{"formula": "BaCuSi", "sg": "Immm", "xc": "DFT-r2SCAN", "total magnetic moment per atom [Bohr magnetons per atom]": 0.0}
{"formula": "KPb14MoS16", "sg": "I4/mmm", "xc": "DFT-HSE06", "calculated E_g [eV]": 0.4}
{"formula": "CaGe2O5", "sg": "Pbam", "xc": "r²SCANh", "calculated direct gap E_g^dir [eV]": 4.79, "calculated band gap with SOC [eV]": 4.79, "mass per unit volume [g/cm³]": 5.12, "energy above the convex hull of competing phases [meV per atom]": -10, "experiment": "CaGe2O5 (phase not stated): density = 4.86 g/cm³"}
{"formula": "IrPtCu2Be4", "sg": "I4/mmm", "case": "(101) slab", "xc": "DFT-r2SCAN", "γ_surf [J m-2]": 2.0}